| formula | space group | system | theory | aluminum acceptor depth relative to the valence band edge [eV] | energy separation between the deepest defect level and the nearest band edge [eV] |
|---|---|---|---|---|---|
| MgSnN2 | Pna21 | Al on Sn's site | r²SCAN+rVV10, against HSE06's band edges | 0.58 | 0.58 |